{"formula": "amorphous InGaZnO4 with a low mass density of 4.75 g cm⁻³", "case": "O atom (neighbours Ga at 1.83 Å (which has 4 O), Ga at 1.84 Å (4 O), Zn at 1.99 Å (4 O)), sample 1, generated by quenching, no defect introduced", "xc": "DFT-r2SCAN", "remark": "not checked against measurements; a learned potential made the glass", "initial-state O 1s binding-energy shift (relative to its element's mean in the defect-free film) [eV]": 0.30}